According to HSE06 hybrid DFT, ordered Mg0.5Hg0.5SnP2 [I-4] ([001] axis strained by +1.6%, remaining dimensions unchanged) (remark: without LO-TO splitting) has a highest zone-center phonon of 360 cm⁻¹.
According to HSE06 hybrid DFT, Tl2GaZr [I4/mmm] (remark: without LO-TO splitting) has a highest zone-center phonon of 169 cm⁻¹.